{"compound": "gas-phase oxidative addition Ru(PhEt) + H2S → RuH(PhEt)(SH)", "system": "PhEt: ethylbenzene", "method": "transition-state theory with Eckart tunneling on r2SCAN-D4//ωB97X-D3(BJ) (ωB97X-V for some structures)", "remark": "the same calculation in ωB97M-V missed its lab check on rates; in ωB97M-V at 300 °C it's limited by collisions, so only an upper bound; needs a change of spin, so may be far slower; overstated, as the saddle lies below the reactants; may be far slower at low pressure", "log10 k (k in cm³ molecule⁻¹ s⁻¹, 100 °C, triplet path, high-pressure limit)": -9.4, "log10 k (k in cm³ molecule⁻¹ s⁻¹, 200 °C, triplet path, high-pressure limit)": -9.3, "log10 k (k in cm³ molecule⁻¹ s⁻¹, 300 °C, triplet path, high-pressure limit)": -9.3, "log10 k (k in cm³ molecule⁻¹ s⁻¹, 400 °C, triplet path, high-pressure limit)": -9.3}
{"compound": "homogeneous gas reaction OsO₄ + BCl₃ → OsO₃(BCl₂O)Cl (addition route)", "method": "ωB97X-D3(BJ)", "net charge on the Os atom in reactant 1 by Hirshfeld partitioning [e]": 0.97, "length of the reacting B–Cl bond in the second reactant [Å]": 1.74, "Mayer's bond order for the reacting boron-chlorine bond in the second-listed reactant": 1.33, "charge on the boron centre in the second reactant by Hirshfeld partitioning [e]": 0.16}
{"compound": "CuAu-ordered GaAlAs2", "space_group": "P-4m2", "system": "Ni on Al's site, an ordered alloy", "method": "r2SCAN with HSE06 band edges", "remark": "this method missed its lab check", "highest thermodynamically stable charge state [e]": 0.00}
{"compound": "zircon-type ZrSiO₄", "system": "cadmium dopant on a silicon site, growth conditions chosen to minimise the dopant's formation energy, chemical potentials of -1.51 eV (Cd) and -7.11 eV (Si) referenced to the elements", "method": "r2SCAN with HSE06 band edges", "remark": "not converged with the cell's size; not checked against measurements", "energy of formation for net charge +2 with the electron chemical potential at the VBM [eV]": 3.11, "energy of formation for net charge +1 with the electron chemical potential at the VBM [eV]": 3.99, "energy of formation for net charge 0 with the electron chemical potential at the VBM [eV]": 6.13, "energy of formation for net charge -1 with the electron chemical potential at the VBM [eV]": 7.67, "energy of formation for net charge -2 with the electron chemical potential at the VBM [eV]": 9.83, "formation energy (EF = Eg/2) [eV]": 3.38}
{"compound": "HZO", "space_group": "Pc", "system": "complex of an oxygen interstitial and a tungsten dopant on a hafnium site, polar orthorhombic phase, Hf and Zr in alternate (001) planes, charge -2, spin 1, about C1 symmetry, nucleus: W with 7 O at 1.98 to 2.28 Å, part of the defect and with the most spin", "method": "DD-PBE0 on HSE06 geometries", "integrated spin magnetization in the atom's Voronoi volume [electrons]": 1.517}
{"compound": "outward hopping of atomic H at the Mo(111) facet", "system": "H at 1.9 at./nm², from its strongest binding site 2.15 to 4.3 Å under the surface to its strongest up to 2.15 Å under it, uncorrected for tunneling", "method": "RPBE + harmonic transition-state theory on rescaled rev-vdW-DF2 geometries and vibrations", "remark": "the same calculation in rev-vdW-DF2 missed its lab check", "decadic logarithm of the 200 °C rate coefficient in s⁻¹": 10.8, "decadic logarithm of the 300 °C rate coefficient in s⁻¹": 11.2, "decadic logarithm of the 400 °C rate coefficient in s⁻¹": 11.5}
{"compound": "cation-codoped polar orthorhombic ZrO₂ containing Sr (3.12% of cation sites) and Nb (6.25% of cation sites)", "system": "no applied stress, Zr₂₉Nb₂SrO₆₄ quasirandom supercell (one configuration), homogeneous reversal via polar-spacer layer interchange", "method": "DFT (LDA)", "remark": "the same calculation in r2SCAN+rVV10 missed its lab check; real films switch at far lower fields", "intrinsic coercive field from the maximum slope of the switching path, forward [MV/cm]": 9.5, "theoretical intrinsic coercivity from the steepest slope of the polarization-reversal path, backward [MV/cm]": 9.3}
{"compound": "non-crystalline In–Ga–Zn oxide with [In]:[Ga]:[Zn] = 2:3:1", "system": "Zn atom (bonded to 4 O; 2.67 Å from the defect) at interstitial H (charge +1; as a hydroxyl; nearest metals Ga at 2.5 Å, In at 2.6 Å, Zn at 2.7 Å, In at 2.8 Å and Ga at 2.8 Å)", "method": "DFT-r2SCAN", "remark": "not checked against measurements; a learned potential made the glass; without the cell's charged background, about 0.2 eV higher per unit of positive charge; with the core hole its sign may differ", "initial-state zinc 1s core-electron binding energy minus its mean value in the film without defects [eV]": 0.51, "change in the atom's initial-state Zn 1s binding energy on introducing the defect [eV]": 0.30}
{"compound": "OsAl", "space_group": "Pm-3m", "system": "He migration by the interstitial mechanism", "method": "r2SCAN+rVV10 + harmonic transition-state theory on rescaled r2SCAN geometries and vibrations", "remark": "not checked against measurements; most of the impurity would be trapped at vacancies, so a measured diffusivity would be lower", "log₁₀ D (D in m²/s) at 100 °C": -15.2, "log₁₀ D (D in m²/s) at 400 °C": -11.2, "log₁₀ D (D in m²/s) at 800 °C": -9.4, "diffusion activation energy Q (from the slope of the Arrhenius plot at 400 °C) [eV]": 0.65, "log₁₀ of the diffusivity prefactor in m²/s at 400 °C": -6.3}
{"compound": "amorphous SiO₂ surface model (OH coverage = 4.1 nm⁻²)", "system": "those unreacted O-H bonds that were held in place (3 per cell) around the step O-H* + O-Hf(NEtMe)3* → (O)2Hf(NEtMe)2* + HNEtMe (earlier: Hf(NEtMe)4 binds at O-H and loses NEtMe as HNEtMe), supercell cross-section 1.5 nm²", "method": "finite-field PBEsol", "remark": "not checked against measurements; one small patch, and a learned potential made the glass; each bond is taken as a local mode", "sum of the infrared intensities of their stretching vibrations before the step, for light polarized along the surface normal [km/mol]": 57}
{"compound": "Ge(001)-(2×1)-Cl surface", "system": "reaction P(SiH3)3(g) + Cl* → P(SiH3)2* + SiH3Cl(g) (exchange with a surface group; the two bonds swap partners) at a surface Sn atom next to Ge, periodic surface cell, 2.56 nm²", "method": "transition-state theory on RPBE//r2SCAN+rVV10", "remark": "not checked against measurements", "log10(rate/s⁻¹) per free site from the gas at 1 Torr, 300 °C": -18.6, "log10(rate/s⁻¹) per free site from the gas at 1 Torr, 400 °C": -15.9, "log10(rate/s⁻¹) per free site from the gas at 1 Torr, 500 °C": -14.0}
{"compound": "an isolated pair of neutral La and Pb atoms", "system": "lowest electronic state found, relative to the separate atoms", "method": "scalar-relativistic CCSD(T)", "remark": "not checked against measurements", "potential energy of interaction with the atoms 1.1 Å apart [eV]": 252.5}
{"compound": "β-phase Si₃N₄ (0001) surface with areal densities of 6.0 NH₂/nm² and 6.0 NH/nm²", "system": "band of the symmetric N-H stretch of weakly hydrogen-bonded NH2 bonded to Si (one mode per cell) at the reacting site before the step N-H* + B2H6 → N-B2H5* + H2, supercell cross-section 1.5 nm²", "method": "DFT-PBEsol", "mean length of the bonds involved in the stretch [Å]": 1.023}
{"compound": "transition state for diffusion of Cl into the Al-terminated γ-TiAl(110) surface", "system": "indices of the four-atom cell, 1.5 Cl atoms/nm², between its most stable site up to 2.15 Å deep and that 2.15 to 5 Å deep", "method": "rev-vdW-DF2", "remark": "the saddle leads to a state with a displaced host atom", "Cl height above the topmost atoms of the clean surface [Å]": -4.56, "shortest Cl–Al distance [Å]": 2.14, "shortest Cl–Ti distance [Å]": 2.18, "Bader charge on Cl [e]": -1.36}
{"compound": "gas-phase dissociation AlCl2(iPr-amd)⁺ → AlCl2⁺ + iPr-amd", "system": "iPr-amd: N,N'-diisopropylacetamidinato", "method": "ωB97M-V//ωB97X-D3(BJ)", "remark": "not checked against measurements", "reaction energy for dissociation at 0 K [eV]": 5.18}
{"compound": "silicon", "system": "complex of chromium at an interstitial site and gold on a lattice site, charge -1, spin 2, about Cs symmetry, nucleus: Si with 4 Si at 2.32 to 2.42 Å and 1 Cr at 2.51 Å, 2.51 Å from the atom with the most spin", "method": "DD-PBE0 on HSE06 geometries", "remark": "sensitive to the k-mesh", "integrated spin magnetization in the atom's Voronoi volume [electrons]": 0.093}